{"formula": "Si(100)-(2×1), with one H on each dimer atom", "case": "reaction Si-H* + MoO2Cl2 → Si-(MoO2Cl2·H)*, 1.18 nm² cell", "xc": "r²SCAN+rVV10", "remark": "this method missed its lab check on barriers", "transition-state energy (relative to the separated reactants) [eV]": 0.25}
{"formula": "clean (110) surface of RuAl", "case": "O atom (bonded to C and Al, and to Al of the surface) of intact adsorbed AlMe2(OiPr), coverage 1.00 per nm²", "xc": "r²SCAN ΔSCF on r²SCAN+rVV10 geometries", "remark": "not checked against measurements; at best metastable, as a reacted form is lower", "core-level O 1s binding-energy shift (relative to O bonded to C and Al in gaseous AlMe2(OiPr), after adding the adsorbate-free surface's work function) [eV]": -0.52, "initial-state part of the O 1s shift (relative to O bonded to C and Al in gaseous AlMe2(OiPr), after adding the adsorbate-free surface's work function) [eV]": 1.91, "final-state (screening) part of the O 1s shift (relative to O bonded to C and Al in gaseous AlMe2(OiPr), after adding the adsorbate-free surface's work function) [eV]": -2.43}
{"formula": "reaction 1/2 [NiCl2]2(g) + 6 SiH2I2(g) → NiSi2(s) + 3 SiI4(g) + SiCl2(g) + 6 H2(g)", "xc": "ωB97M(2) with measured sublimation enthalpies and rev-vdW-DF2's formation energy of the solid", "remark": "the same calculation in ωB97M-V missed its lab check", "reaction enthalpy at 298 K [eV]": -1.76}
{"formula": "the gas-phase dissociation CFBrI2⁻ → CFI2 + Br⁻", "xc": "ωB97M-V//ωB97X-D3(BJ)", "remark": "not checked against measurements", "dissociation energy at 0 K [eV]": 0.96}
{"formula": "reaction RuO(dmpd)* → Ru(dmpd)* + O* on Ru(0001)", "case": "dmpd: 2,4-dimethylpentadienyl", "xc": "r²SCAN+rVV10//rev-vdW-DF2", "remark": "the same calculation in rev-vdW-DF2 missed its lab check; the barrier may be far too high, as the path may not begin at the reactant's lowest pose", "activation barrier from the adsorbed reactant [eV]": 0.43}
{"formula": "reaction CH3CH2C(a) → CH3CHC(a) + H(a) on Al-terminated γ-TiAl(110)", "xc": "r²SCAN+rVV10//rev-vdW-DF2", "remark": "the same calculation in rev-vdW-DF2 missed its lab check; the slab's lower magnetic state isn't used", "activation barrier from the adsorbed reactant [eV]": 0.97}
{"formula": "gaseous SnF3I", "case": "name: trifluoroiodotin", "xc": "ωB97M-V//ωB97X-D3(BJ)", "remark": "not checked against measurements; probably a little low, as the bonds to iodine come out too short", "vertical electron affinity [eV]": 1.45, "anion vertical detachment energy [eV]": 3.72}
{"formula": "gaseous WOI2⁻", "case": "doublet, anion of: diiodooxotungsten", "xc": "PBE0-D3(BJ)//ωB97X-D3(BJ)", "electronic energy of the quartet relative to the doublet [eV]": 0.18}
{"formula": "bare Cu(111)", "case": "ordered monolayer of the phosphonic acid C18H39O3P (R-PO(OH)2 → RPO3H* + ½ H2, R = octadecyl), 3.64 molecules per nm², 1 per cell", "xc": "rev-vdW-DF2", "remark": "this kind of calculation missed its lab check", "monolayer thickness (from the uncoated surface's top atom to the molecules', not counting H) [Å]": 17.3}
{"formula": "gaseous Ni(CO)2(PF3)⁻", "case": "doublet, anion of: dicarbonyl(trifluorophosphine)nickel", "xc": "ωB97X-D3(BJ)", "Ni-C distance (center to ligand) [Å]": 1.768, "Ni-P distance [Å]": 2.025, "C-Ni-C angle [degrees]": 125, "smallest C-Ni-P angle [degrees]": 117, "largest C-Ni-P angle [degrees]": 118}
{"formula": "indium antimonide", "sg": "F-43m, no. 216", "case": "in tension along [100], other stresses relaxed", "xc": "r2SCAN", "distance between the In-Sb neighbours that the load stretches most (at 0% tensile strain) [Å]": 2.840, "distance between the In-Sb neighbours that the load stretches most (at 1% tensile strain) [Å]": 2.843, "distance between the In-Sb neighbours that the load stretches most (at 2.5% tensile strain) [Å]": 2.848, "distance between the In-Sb neighbours that the load stretches most (at 5% tensile strain) [Å]": 2.858, "distance between the In-Sb neighbours that the load stretches most (at 7.5% tensile strain) [Å]": 2.870, "distance between the In-Sb neighbours that the load stretches most (at 10% tensile strain) [Å]": 2.884}
{"formula": "amorphous InGaZnO4", "case": "O atom (bonded to 2 Ga and 2 Zn; 3.74 Å from the defect) at an O vacancy holding one H (charge +1; as H on metal; the missing O was bonded to 1 In, 1 Ga and 1 Zn; nearest metals Ga at 2.0 Å, In at 2.3 Å, Zn at 2.5 Å, Ga at 2.8 Å and Ga at 3.2 Å)", "xc": "r2SCAN", "remark": "such values missed their lab check; a learned potential made the glass", "quadrupole coupling C_Q of ¹⁷O [MHz]": -3.04, "field-gradient asymmetry η": 0.88}
{"formula": "O-deficient, Ba-doped monoclinic HfO2 (P21/c), 3.12% of cation sites holding Ba and 1.56% of O sites empty for charge neutrality", "case": "clamped to the polar phase's (111) plane at +3% biaxial strain, in its own lowest orientation, one quasi-random Hf31BaO63 cell", "xc": "LDA", "remark": "not checked against measurements", "mean static permittivity (at fixed strain)": 18.7, "static permittivity normal to the film (at fixed strain, with its long axis at about 55° to the film's normal, its twofold axis at about 55° to the film's normal and the normal within its obtuse angle)": 19.3, "mean optical permittivity": 5.09, "lowest principal static permittivity (at fixed strain)": 15.4, "middle principal static permittivity (at fixed strain)": 19.8, "highest principal static permittivity (at fixed strain)": 21.0}
{"formula": "the gas-phase reaction Ru(C6H6) + Si(NH2)4 → RuH(NHSi(NH2)3)(C6H6)", "case": "second reactant: a molecular model of an amino group; surface modeled: silicon nitride", "xc": "PW6B95-D3(BJ)//ωB97X-D3(BJ) (ωB97X-V for some structures)", "remark": "not checked against measurements; another of the model's groups binds in the highest saddle, which may lie too low", "activation enthalpy at 298 K (from separated reactants, singlet path) [kJ/mol]": -83.0}
{"formula": "indium zinc oxide (amorphous, 1 In per 3 Zn)", "case": "Zn atom (bonded to 4 O; 3.81 Å from the defect) at an O vacancy holding two H (charge 0; as two H on metals; the missing O was bonded to 2 In and 2 Zn; nearest metals Zn at 1.9 Å, Zn at 2.3 Å, In at 2.4 Å, In at 2.6 Å and Zn at 2.7 Å)", "xc": "r2SCAN", "remark": "such values missed their lab check; a learned potential made the glass; includes a lasting rearrangement of the glass", "quadrupole coupling C_Q of ⁶⁷Zn [MHz]": 25.1, "field-gradient asymmetry η": 0.60}
{"formula": "isolated Mo adatom at an Cu-alloyed close-packed step edge on Mo(110) (Cu in alternate edge sites)", "xc": "transition-state theory on RPBE with r²SCAN+rVV10's prefactor", "remark": "the same calculation in r2SCAN+rVV10 missed its lab check on barriers; the adatom is metastable, as it's lower once it enters or rearranges the surface; the added element's arrangement is assumed", "rate per path of hopping along the step's foot (25 °C) [s⁻¹]": 14, "rate per path of hopping along the step's foot (100 °C) [s⁻¹]": 2700, "rate per path of hopping along the step's foot (250 °C) [s⁻¹]": 1e+06, "rate per path of hopping along the step's foot (400 °C) [s⁻¹]": 2.7e+07}
{"formula": "O monovacancy close to the am-Al2O3/beta-Ga2O3(-201) heterointerface", "case": "1.1 Å into the amorphous Al2O3 from interface 1", "xc": "HSE06", "remark": "one site in one model; a metastable level; a lower structure may be missing; this method missed its lab check", "transition level above valence band of β-Ga2O3 (+2/+1) [eV]": 3.82}
{"formula": "pristine Pt(111)", "case": "surface Pt atom (bonded to 9 Pt, and to Cl of the adsorbate; level with the adsorbate-free surface's top heavy atom; one of 6 alike) beside the adsorbed product of the step MoO2Cl* → MoO2* + Cl* (earlier: MoO2Cl2 dissociates at its bond to Cl), coverage 0.94 per nm²", "xc": "r²SCAN+rVV10", "remark": "the program warned about the relaxation's electronic state; the product may have lower forms", "shortest bond length Pt-Pt [Å]": 2.67, "longest bond length Pt-Pt [Å]": 2.96, "bond length Pt-Cl (to the adsorbate) [Å]": 2.49}
{"formula": "wurtzite AlN with B on 6.25% of the cation sites", "case": "stress-free, one quasi-random Al45B3N48 cell, single domain", "xc": "r2SCAN", "remark": "not checked against measurements", "elastic constant C11 [GPa]": 418, "elastic constant C12 [GPa]": 140, "elastic constant C13 [GPa]": 109, "elastic constant C33 [GPa]": 395, "elastic constant C44 [GPa]": 127}
{"formula": "the gas-phase dissociative ionization e⁻ + PbF3 → PbF2⁺ + F + 2 e⁻", "xc": "PBE0-D3(BJ)//ωB97X-D3(BJ)", "remark": "not checked against measurements", "thermochemical threshold energy at 0 K [eV]": 12.74}
{"formula": "layered hexagonal (held flat) AlN with Zn on 6.25% of the cation sites and W on 2.08% of the cation sites", "case": "stress-free, one quasi-random Al44Zn3WN48 cell", "xc": "HSE06 on r²SCAN+rVV10 geometries", "remark": "not checked against measurements", "highest filled level relative to the wurtzite phase's (aligned at the anions) [eV]": 0.75, "lowest empty level relative to the wurtzite phase's (aligned at the anions) [eV]": 0.07}
{"formula": "indium gallium oxide (amorphous, 1 In per 5 Ga)", "case": "Ga atom (neighbours O at 1.87, 1.88 and 1.88 Å; nearest metal Ga at 3.12 Å; 1.55 Å from the defect) with the most spin in its sphere at an O vacancy (charge +1; the missing O was bonded to 3 Ga; nearest metals Ga at 1.5 Å, Ga at 2.4 Å, Ga at 2.7 Å, Ga at 2.8 Å and Ga at 3.1 Å)", "xc": "HSE06 on r²SCAN geometries", "remark": "not checked against measurements; a learned potential made the glass; it may ionize in a larger cell; this method's Ga and In couplings were 30 to 70% too small in two measured radicals; the isotropic part lacks core polarization; this form is never the stable one in HSE06", "isotropic ⁶⁹Ga hyperfine coupling [MHz]": 3647, "principal ⁶⁹Ga hyperfine value (smallest in size) [MHz]": 3583, "principal ⁶⁹Ga hyperfine value (middle in size) [MHz]": 3584, "principal ⁶⁹Ga hyperfine value (largest in size) [MHz]": 3775}
{"formula": "oxygen vacancy with 2 incorporated fluorine atoms near the interface of amorphous HfO2 on amorphous InGaZnO4", "case": "2.4 Å into the amorphous InGaZnO4 from interface 1", "xc": "r2SCAN", "remark": "one site in one model; includes a wider rearrangement of the stack; a lower structure may be missing; not checked against measurements", "binding energy (positive if bound) relative to 2 free F atoms (Fermi level at the VBM of amorphous InGaZnO4) [eV]": 5.53, "binding energy (positive if bound) relative to 2 free F atoms (Fermi level at mid-gap of amorphous InGaZnO4) [eV]": 7.04, "binding energy (positive if bound) relative to 2 free F atoms (Fermi level at the CBM of amorphous InGaZnO4) [eV]": 8.55}
{"formula": "HfSiO4", "sg": "I41/amd", "case": "vacancy of Hf, charge -1, spin 1/2, about C1 symmetry, nucleus: O with 1 Si at 1.63 Å and 2 Hf at 2.11 to 2.33 Å, 2.74 Å from the atom with the most spin", "xc": "HSE06", "remark": "this charge is never the stable one", "isotropic ¹⁷O hyperfine coupling a [MHz]": -6.63, "axial ¹⁷O hyperfine coupling b (A∥ = a + 2b) [MHz]": -5.85, "quadrupole coupling eQVzz/h of ¹⁷O [MHz]": 2.92, "field-gradient asymmetry η": 0.89, "net spin on the atom (in its Voronoi cell) [electrons]": 0.031, "net s spin on the atom (in its PAW sphere) [electrons]": 0.001}
{"formula": "polar o-HfO2 co-doped on the cation sublattice with Gd (6.25%) and Nb (6.25%)", "case": "stress-free, one quasi-random Hf28Gd2Nb2O64 cell", "xc": "r²SCAN+rVV10", "effective coordination number of O": 3.4, "mean bond length of O [Å]": 2.129}
{"formula": "fluorine substituting for oxygen in amorphous indium zinc oxide with In:Zn = 5:1", "case": "at an O site originally bonded to Zn at 1.90 Å, In at 2.09 Å, In at 2.22 Å, Fermi level at the conduction band minimum, against ½F2 and ½O2", "xc": "HISS", "remark": "a learned potential made the glass; not checked against measurements; one site in one model", "formation energy (charge +1) [eV]": -1.70}
{"formula": "an isolated pair of neutral Na and Sc atoms", "case": "lowest electronic state found, classical scattering by the repulsive part of the potential, by centre-of-mass energy", "xc": "scalar-relativistic LDA", "remark": "not checked against measurements", "momentum-transfer cross section (at 100 eV) [Å²]": 2.86, "momentum-transfer cross section (at 300 eV) [Å²]": 1.48, "momentum-transfer cross section (at 1000 eV) [Å²]": 0.686, "momentum-transfer cross section (at 3000 eV) [Å²]": 0.291}
{"formula": "gaseous Hf(CH2SiMe3)Cl2", "case": "name: dichloro(trimethylsilylmethyl)hafnium", "xc": "ωB97M-V//ωB97X-D3(BJ)", "remark": "not checked against measurements", "adiabatic ionization energy (the cation is rearranged) [eV]": 5.72}
{"formula": "the gas-phase dissociation MnOBr2⁻ → MnOBr⁻ + Br", "xc": "ωB97M-V//ωB97X-D3(BJ)", "remark": "not checked against measurements; spin-contaminated", "dissociation energy at 0 K [eV]": 3.11}
{"formula": "a-In–Ga–Zn–O with cation ratio In:Ga:Zn = 2:1:1", "case": "Zn atom (bonded to 4 O at 1.97 to 2.11 Å), defect-free, quenched sample 3", "xc": "LAK on r²SCAN geometries", "remark": "such values missed their lab check; a learned potential made the glass", "quadrupole coupling C_Q of ⁶⁷Zn [MHz]": 13.4}
{"formula": "cleavage of the ReO2–OH bond in gas-phase ReO2(OH)", "xc": "CCSD(T)//ωB97X-D3(BJ)", "remark": "not checked against measurements; some of this molecule's thresholds have a large triples correction", "bond dissociation energy at 0 K [eV]": 5.22}
{"formula": "the reaction Mo(CO)2* → Mo(CO)* + CO* on Si-terminated tetragonal MoSi2(112)", "xc": "RPBE//rev-vdW-DF2", "activation barrier from the adsorbed reactant [eV]": 1.51}